DFT results

* Y2Pd6B in R-3m, (0001) surface, 18.5 Å film: vdW-DF3-opt2 work function φ 4.55 eV
* FePt2Ni8, (100) thin film, thickness ≈ 12 Å, indices referred to the ordered cell, Co substituted for the outermost Pt: HSE06 work function φ 3.98 eV
* Ru4RhAl5 in P4/mmm, no. 123, (110)-oriented surface, 8.4 Å slab: r²SCAN work function φ 4.78 eV
* Ru2CoNi3 in P3m1, no. 156, (11-20)-oriented surface, 3.9 Å slab: HSE06 (remark: doubtful) work function φ 4.14 eV
* UCuGe in P-6m2, no. 187, (11-20)-oriented surface, 10.2 Å slab: PBEsol work function φ 3.91 eV
* TaRuSi in P2_1/m, no. 11, (010)-oriented surface, 3.7 Å slab: r²SCAN work function φ 4.48 eV
* RhPt3 in I4/mmm, no. 139, (100)-oriented surface, 3.9 Å slab: PBEsol work function φ 5.74 eV
* AuAg4, (110) thin film, ~9 Å thick ({210} of the parent cubic lattice), outermost Ag replaced by Pd: PBEsol work function φ 4.59 eV
* ScTi3In3 in P6_3/m, no. 176, (0001)-oriented surface, 11.7 Å slab: HSE06 work function φ 4.05 eV
* V5Sn in Cmmm, no. 65, (100)-oriented surface, 8.7 Å slab: PBEsol work function φ 4.83 eV
* VSn2Se6 in R-3, no. 148, two-dimensional crystal, 2 ML: r2SCAN+D3(BJ) (remark: doubtful) work function φ 5.86 eV
* SrMgAg5 in I-4m2, (100) surface, 3.6 Å film: r²SCAN work function φ 4.16 eV
* Fe5Ir4 in I4/mmm, no. 139, (110)-oriented surface, 11.0 Å slab: r²SCAN work function φ 4.84 eV
* CrPd4 in I4/m, no. 87, (110)-oriented surface, 12.9 Å slab: MVS (remark: not the ground state) work function φ 4.59 eV
* ScHfZnIn in P4mm, no. 99, (110)-oriented surface, 6.7 Å slab: optB88-vdW work function φ 3.53 eV
* Mg2Ru2Sn in P4/mbm, (100) surface, 6.6 Å film: PBEsol work function φ 3.89 eV
* BaIn3Bi2 in C2/m, (001) surface, 7.9 Å film: HSE06 work function φ 2.92 eV
* LaPdAuIn in R3m, (11-20) surface, 9.4 Å film: r²SCAN work function φ 3.68 eV
* NbWMo4 in Cmm2, no. 35, (100)-oriented surface, 6.3 Å slab: HISS work function φ 3.75 eV
* SrZn2Ge2 in P4/nmm, no. 129, (100)-oriented surface, 4.3 Å slab: HSE06 work function φ 3.76 eV
* BaMg3 in Fm-3m, no. 225, (110)-oriented surface, 5.5 Å slab: PBEsol work function φ 2.62 eV
* Ta2S, two-dimensional crystal: PBEsol work function φ 3.88 eV
* NbMoRuC in P-6m2, (11-20) surface, 4.5 Å film: r²SCAN work function φ 3.92 eV
* TiAuAl in F-43m, (110) surface, 10.7 Å film: r2SCAN+SOC work function φ 4.18 eV
* ScSbSe, (110) film, about 11 Å thick (on the ordered crystal's own axes): PBEsol work function φ 3.76 eV
* Au6GeBi2 in P-3m1, no. 164, (0001)-oriented surface, 12.3 Å slab: r²SCAN work function φ 4.53 eV
* Pb4S3Se in Pmmn, (100) surface, 6.3 Å film: PBEsol work function φ 4.34 eV
* Mn2CoAl2B2 in Cmmm, no. 65, (100)-oriented surface, 4.3 Å slab: HSE12s work function φ 4.32 eV
* LaIr2B2C in I4/mmm, no. 139, (100)-oriented surface, 9.6 Å slab: PBEsol work function φ 4.22 eV
* U4ReOsAl6 in P-3m1, no. 164, (10-10)-oriented surface, 9.0 Å slab: PBEsol work function φ 3.73 eV
* VSiO3, (001) thin film, thickness ≈ 10 Å, indices referred to the ordered cell, S substituted for the outermost O: PBEsol work function φ 3.81 eV
* PdSnSe2 in R-3m, no. 166, (11-20)-oriented surface, 3.9 Å slab: rVV10 work function φ 4.68 eV